First-principles data

Task: estimate the PBEsol on r2SCAN+rVV10 geometries result for a RuAl(110)/FE-ZrO2(001) (Pca2_1)/RuAl(110) junction at zero bias (short circuit) (8 cation planes thick, CsCl-type RuAl strained to fit the film, abrupt single-domain model, polarization counted from cubic fluorite, polarized from bottom to top, with one O moved from the film's outermost layer into the electrode at the bottom interface, one per 80 Å², neutral cell) (remark: the same calculation in r2SCAN+rVV10 missed its lab check).
Answer: total-energy change for uptake of that oxygen atom by the electrode 2.35 eV

Task: estimate the LDA result for Mg-doped polar orthorhombic (Pca2_1) Hf0.5Zr0.5O2 with Mg on 3.12% of cation sites, compensating vacancies on 1.56% and uncompensated vacancies on 1.56% of the O sites (stress-free, one Zr16Hf15MgO62 SQS, monodomain, 1 = long axis, 3 = polarization direction with fluorite as the nonpolar reference) (remark: not checked against measurements).
Answer: second-order elastic constant C11 388 GPa, second-order elastic constant C22 394 GPa, second-order elastic constant C33 383 GPa, second-order elastic constant C23 134 GPa, second-order elastic constant C13 128 GPa and second-order elastic constant C12 159 GPa

Task: estimate the LAK on r2SCAN geometries result for an O atom (bonded to 2 In and 1 Ga; 3.12 Å from the defect) at interstitial H (charge -1; as a hydroxyl; nearest metals Ga at 2.5 Å, In at 2.5 Å, In at 2.7 Å, In at 2.7 Å and In at 2.8 Å) in amorphous In-Ga-O with In:Ga = 1:1 (remark: such values missed their lab check; a learned potential made the glass; it may ionize in a larger cell; metals trap two of the electrons, and in HSE06 such forms are almost never as stable as charge +1; includes a lasting rearrangement of the glass).
Answer: ¹⁷O quadrupole coupling constant (C_Q) 4.95 MHz

Task: estimate the r²SCAN result for a Ga atom (bonded to 4 O; to 5 O without the defect; 2.44 Å from the defect) at an O vacancy (charge +2; the missing O was bonded to 1 In and 2 Ga; nearest metals Ga at 2.2 Å, Ga at 2.4 Å, Ga at 2.8 Å, Ga at 2.8 Å and In at 2.9 Å) in amorphous In-Ga-O with In:Ga = 1:5 (remark: not checked against measurements; a learned potential made the glass; without the cell's charged background, about 0.2 eV higher per unit of positive charge; with the core hole its sign may differ).
Answer: initial-state gallium 1s core-electron binding energy minus its mean value in the film without defects 0.02 eV and initial-state Ga 1s core-level shift (CLS) from the same atom's binding energy in the pristine structure 0.40 eV

Q: What does PBE0-D3(BJ)/SMD//B3LYP-D4 give for water attack on the Si(NH2)2-NH Si-N bond of the cyclic silicon nitride cluster Si(NH2)2NH(SiH2NH)3 in aqueous solution (3 additional explicit water molecules, pure water, associative mechanism) (remark: this method missed its lab check; in ωB97M-V/SMD it lies below a neighboring minimum, so is no barrier from that side)?
A: The G_rel of the 3rd TS (H transfer, T = 25 °C, zero at separated reactants) is 31.6 kJ mol⁻¹.

Task: estimate the optB88-vdW on rev-vdW-DF2 geometries result for an ordered monolayer of the thiol C6HF5S (R-SH → RS* + ½ H2, R = pentafluorophenyl) on bare Al(111) (3.63 molecules per nm², 2 per cell) (remark: this kind of calculation missed its lab check; such changes were mostly too negative; noisy by about 0.05 eV; a thicker slab binds a little more weakly).
Answer: ΔWF upon coating 0.95 eV

Task: estimate the GGA-PBEsol result for randomly placed Ru atoms on Ni sites in NiSi (Pnma) (3.1 per 100 lattice sites, or 6% of the Ni sites).
Answer: rms displacement u_rms of atoms from their lattice sites 0.05 Å and largest principal lattice strain in any cell vs. the perfect crystal at the same volume (±2 points) 1.9 %

Q: What does GGA-PBEsol give for the band of the O-H stretch of OH bonded to two Al (one mode per cell) at the reacting site after the step O-SiMe3* + TiCl4 → O-TiCl3* + SiMe3Cl (earlier: SiMe3(NMe2) binds at O-H and loses NMe2 as HNMe2) on (0001)-oriented α-Al2O3 with a hydroxylated surface (15.3 bridging OH sites/nm²) (cell area 1.4 nm²) (remark: such values missed their lab check in r2SCAN+rVV10; the product may have lower forms)?
A: The harmonic frequency is 3738 cm^-1.

Q: What does PBEsol ΔSCF on r2SCAN+rVV10 geometries give for a C atom (in C9H17N2Zr; bonded to 3 H and N; C-N 1.46 Å; one of 3 alike) of the adsorbed product of the step O-H* + ZrCp(NMe2)3 → O-Zr(C5H5)(NMe2)2* + HNMe2 on OH-terminated amorphous HfO2 (6.7 OH nm⁻²) (coverage = 0.84/nm2) (remark: not checked against measurements; one small patch, and a learned potential made the glass; the product may have lower forms)?
A: The shift in C 1s binding energy from that of C bonded to 3 H and N in tris(dimethylamido)cyclopentadienylzirconium vapour is -1.21 eV.

Q: What does r2SCAN ΔSCF on HSE06 geometries give for a Si atom (bonded to 3 Si at 2.35 to 2.45 Å; 0.0 Å from the defect's centre; 0.5 Å into the Si from the interface) at a Si dangling bond (backed by three Si) (charge -1; 0.5 Å into the Si from the interface) in a stack of SiO2-on-silicon system with (001) substrate orientation (remark: atoms' shifts narrowly missed their lab check; one small model of the interface; the frozen core made Si's shifts 12% too large in test molecules)?
A: The Si 2p core-level shift relative to the mean binding energy inside defect-free Si is -1.40 eV.

Q: What does r2SCAN+rVV10 give for a top Mn atom (originally bonded to 5 Cl) carrying 1 CH3COO (the surface has 1 Cl fewer) on MnCl2(10-14) (1.58 nm² surface cell)?
A: The atoms-in-molecules (AIM) Bader charge of Mn is 1.43 e, the combined Bader charge of the ligands is -0.77 e, the Δz(Mn), outward positive is -0.16 Å, the shortest manganese–surface bond length is 2.39 Å and the remaining back-bond count of the Mn atom to the surface is 4.

Q: What does LAK on r2SCAN geometries give for a Ga atom (bonded to 4 O at 1.83 to 1.87 Å) (the lower in coupling of 2 such) in amorphous Ga-Zn-O with Ga:Zn = 2:1 (non-defective cell, melt-quench realization 3) (remark: such values missed their lab check; a learned potential made the glass)?
A: The ⁷¹Ga NMR quadrupolar coupling parameter C_Q is -16.2 MHz.

Q: What does r²SCAN give for cleavage on the (100) plane of BaZrO3 (Pm-3m) (cubic perovskite structure, cut between atomic planes 2.10 Å apart, with Zr and O outermost on one side and Ba and O on the other)?
A: The surface broken bond density Db is 28.3 per nm² and the longitudinal elastic constant normal to the plane is 320 GPa.

Task: estimate the HSE06 at r2SCAN's lattice result for the aluminum–vacancy complex (AlLa–VO) in hexagonal La2O3 (P-3m1) (charge 0, at a 4-fold site of O, C1 but nearly Cs symmetry, local vibrational mode: the 2nd highest of 2) (remark: its lab check passed, but had no case like this; may lie within the host's longitudinal optical band).
Answer: harmonic vibrational frequency 574 cm^-1

Task: estimate the r²SCAN result for Al_Ga point defect close to the interface of amorphous Al2O3 on amorphous InGaZnO4 (d = 2.2 Å from interface 1 into a-InGaZnO4, local coordination 5 × O) (remark: one site in one model; includes a wider rearrangement of the stack; involves a charge at which the stack's own anions bond to each other; the same calculation in HSE06 missed its lab check).
Answer: thermodynamic transition level ε(+2/0) relative to the valence band maximum of amorphous InGaZnO4 0.44 eV

Task: estimate the r²SCAN result for an O atom (bonded to 3 Ga; 3.24 Å from the defect) at an O vacancy (charge 0; the missing O was bonded to 3 Ga; nearest metals Ga at 1.5 Å, Ga at 1.6 Å, Ga at 2.1 Å, Ga at 3.6 Å and Ga at 3.7 Å) in amorphous Ga-Zn-O with Ga:Zn = 5:1 (remark: such values missed their lab check; a learned potential made the glass).
Answer: ¹⁷O quadrupole coupling constant (C_Q) 5.51 MHz and EFG tensor asymmetry 0.36

Task: estimate the HSE06 on r2SCAN+rVV10 geometries result for planar-constrained hexagonal h-AlN with 16.7% of the cations replaced by Ca and 16.7% by Si (film constrained in plane to the (0001) net of the wurtzite phase, equibiaxial strain +1%, alloy modeled by one Al32Ca8Si8N48 SQS) (remark: this method missed its lab check).
Answer: calculated Eg (counting any defect levels) 3.70 eV

Task: estimate the HSE result for interstitial B near the interface of HfO2/SiO2 on Si(001) (model 2) (0.0 Å into the amorphous SiO2 from interface 3, the second interface of SiO2 with HfO2, bonded to 2 O at charge +3, bonded to 2 Hf + 1 O at charge -1) (remark: one site in one model; its depth differs with its charge; this method missed its lab check).
Answer: isotropic B-11 hyperfine coupling constant of the atom with the largest spin density, charge state +2 788.7 MHz

Q: What does optB88-vdW on rev-vdW-DF2 geometries give for an ordered monolayer of the amine C10H6F17N (R-NH2 → RNH2*, R = 1H,1H,2H,2H-perfluorodecyl) on bare TiN(100) (3.74 molecules per nm², 2 per cell) (remark: not checked against measurements; noisy by about 0.05 eV)?
A: The surface work function prior to functionalisation is 3.19 eV.

Q: What does GGA-PBEsol give for Ge at the Σ3 (112)[1-10] symmetric tilt grain boundary in fcc Cu (one solute atom per 0.63 nm²) (remark: only its sign in r2SCAN was checked against measurements)?
A: The solute-induced change in the work of separation per solute atom in the Rice-Wang model, lowest-energy site on either fracture surface (negative = embrittling) is -0.73 eV.

Task: estimate the r2SCAN-D4/SMD//B3LYP-D4 with 12 explicit outer waters result for the solution-phase equilibrium C2H4NO2⁻ + [Al(C2H4NO2)(H2O)4]²⁺ ⇌ [Al(C2H4NO2)2(H2O)2]⁺ + 2 H2O (solvent: water) (ligand, in any protonation state: glycinate) (remark: the same calculation in ωB97M-V/SMD missed its lab check; the method's mean absolute error on like measurements is 2.9 log units).
Answer: log10 of the association constant at 25 °C 5.6

Task: estimate the HSE result for substitutional C on the O site plus added H near the a-SiO2/a-InGaZnO4 heterointerface (interface model 2) (z = 3.4 Å into amorphous InGaZnO4, with z = 0 at interface 2) (remark: one site in one model; a metastable level; the glass itself may hold the carrier; this method missed its lab check).
Answer: thermodynamic transition level ε(0/-1) relative to the valence band maximum of amorphous InGaZnO4 1.82 eV

Q: What does HSE06 on r2SCAN geometries give for a Ga atom (bonded to 4 O; 2.52 Å from the defect) at an O vacancy holding one H (charge -1; as H on metal; the missing O was bonded to 4 Zn; nearest metals Zn at 1.6 Å, Zn at 1.8 Å, Zn at 1.8 Å, Zn at 2.3 Å and Zn at 3.1 Å) in amorphous multicomponent oxide with In, Ga and Zn cations in a mole ratio of 1:3:6 (remark: such values missed their lab check; a learned potential made the glass; metals trap two of the electrons, and in HSE06 such forms are almost never as stable as charge +1)?
A: The ⁷¹Ga NMR quadrupolar coupling parameter C_Q is -11.3 MHz.

Task: estimate the LAK on r2SCAN geometries result for an In atom (bonded to 6 O; 3.54 Å from the defect) at an O vacancy holding one H (charge -1; as H on metal; the missing O was bonded to 3 In and 1 Zn; nearest metals In at 2.0 Å, Zn at 2.2 Å, In at 2.3 Å, In at 2.3 Å and Ga at 3.0 Å) in amorphous multicomponent oxide with In, Ga and Zn cations in a mole ratio of 3:1:1 (remark: such values missed their lab check, which had only other elements; a learned potential made the glass; it may ionize in a larger cell; metals trap two of the electrons, and in HSE06 such forms are almost never as stable as charge +1; includes a lasting rearrangement of the glass).
Answer: ¹¹⁵In quadrupole coupling C_Q (eQV_zz/h) -112 MHz